{"formula": "step Al(CH3)2Cl* → Al(CH3)2* + Cl* on Cl-precovered CoAl(110) (Al/Co termination, 6.6 Cl nm⁻²)", "case": "slab area 0.91 × 10⁻¹⁴ cm² per cell", "xc": "harmonic transition-state theory on r²SCAN+rVV10//rev-vdW-DF2", "remark": "the same calculation in rev-vdW-DF2 missed its lab check on clean surfaces' barriers; the energy of spin polarization is rev-vdW-DF2's; the program warned about an electronic state; the layer rearranges into a higher form than its reference, and a lower one may exist; any barrier to entering the layer is left out; no saddle, and the path may rise further; the slab's lower magnetic state isn't used; may be too fast, as any rise to the separated fragments isn't counted", "log10 of the reactive uptake coefficient at 300 °C, excluding site blocking by the layer": -7.3}
{"formula": "beta-trisilicon tetranitride", "sg": "P63/m, no. 176", "case": "pair made of boron incorporated on the silicon sublattice and a missing nitrogen atom, at the N site with 3 Si neighbors (average distance 1.73 Å), spin moment 1 μB in the +1 charge state and 0 μB in the 0 charge state", "xc": "HISS", "remark": "one charge is never the lowest (negative U); such values missed their lab check", "full width at half maximum of the emission band at 0 K for electron capture at charge +1 [eV]": 0.69}
{"formula": "diantimony tritelluride (Sb2Te3)", "sg": "R-3m, no. 166", "case": "tetradymite structure, [2-1-10] tension, transverse and shear stresses relaxed", "xc": "r²SCAN+rVV10", "remark": "past the first instability in r2SCAN+rVV10", "σ_true (tension, ε = 20%) [GPa]": 6.68, "σ_true (tension, ε = 22.5%) [GPa]": 7.41, "σ_true (tension, ε = 24.2%) [GPa]": 7.58, "σ_true (tension, ε = 25%) [GPa]": 7.54, "σ_true (tension, ε = 25.6%) [GPa]": 7.49, "σ_true (tension, ε = 26.2%) [GPa]": 7.28}
{"formula": "4H-carborundum", "case": "pair made of scandium incorporated on the silicon sublattice and vanadium incorporated on the silicon sublattice, 4H polytype, charge -1, spin 1/2, on the quasi-cubic site of Si and the quasi-cubic site of Si, about C1 symmetry, nucleus: Si with 4 C at 1.87 to 1.90 Å, 3.05 Å from the atom with the most spin, mean of 2 alike", "xc": "r²SCAN on HSE06 geometries", "remark": "the isotropic part lacks core polarization", "²⁹Si isotropic hf coupling (A_xx + A_yy + A_zz)/3 [MHz]": -36.1, "anisotropic ²⁹Si hyperfine constant b (A∥ = a + 2b) [MHz]": -1.62}
{"formula": "the reaction NH3* → NH2* + H* on Mo(321) precovered with 3.6 N(CH3)2 per nm²", "case": "1.11 nm² cell", "xc": "rev-vdW-DF2", "remark": "not checked against measurements", "energy change of the surface reaction, each species adsorbed on its own [eV]": -1.35}
{"formula": "Co substituting for Al at the Σ9 (221)[1-10] symmetric tilt grain boundary in CsCl-type NiAl", "case": "1 solute atom per 0.74 nm²", "xc": "PBEsol", "remark": "not checked against measurements; the cut leaves faces that lie above the crystal's plain ones", "change in ideal work of separation per segregant atom, Rice-Wang thermodynamic model, segregant at its most favourable site on either fracture surface (negative if embrittling) [eV]": 0.07}
{"formula": "hafnon (hafnium(IV) silicate)", "case": "pair made of boron incorporated on the silicon sublattice and phosphorus incorporated on the silicon sublattice, charge +1, spin 1/2, about Cs symmetry, nucleus: Hf with 8 O at 2.06 to 2.32 Å, 2.32 Å from the atom with the most spin", "xc": "HSE06", "remark": "the isotropic part lacks core polarization", "¹⁷⁷Hf A-tensor eigenvalue of smallest magnitude [MHz]": -10.0, "intermediate-magnitude principal value of the ¹⁷⁷Hf hyperfine tensor [MHz]": -10.0, "principal component of A(¹⁷⁷Hf) with the largest absolute value [MHz]": -12.1}
{"formula": "diffusion of the interstitial H along the coincidence interface of NiAl(110) with O-terminated α-quartz SiO2(0001)", "case": "15:8 supercell match, relative rotation 30°, with the strain (2.9% and 0.8%) applied to SiO2", "xc": "r2SCAN", "remark": "this method missed its lab check; an idealized interface; some host atoms leave their sites in the lowest form", "E_seg relative to the same defect in bulk NiAl (negative = bound) [eV]": -1.53}